| Compound | Space group | Functional | Wavelength (dip in reflectance) [nm] | Reflectance (dip in reflectance) [%] |
|---|---|---|---|---|
| La6AuZn5 | Immm | r2SCAN meta-GGA | 650 | 58 |
| Br6NiRb2 | Fm-3m | r²SCAN+U+rVV10 | 750 | 2 |
| NiSi3 | P21/m | r2SCAN meta-GGA | 580 | 53 |
| GaNi3Te2 | P63/mmc | r²SCAN+rVV10 | 730 | 34 |
| Al4IrNi2Pd | R-3m | r2SCAN meta-GGA | 490 | 33 |
| VFe4 | I4/m | r2SCAN meta-GGA | 450 | 51 |
| La2Pd3InGe4 | P-4m2 | r2SCAN meta-GGA | 660 | 47 |
| Cd3Ga2HgY3 | P-62m | r2SCAN meta-GGA | 720 | 51 |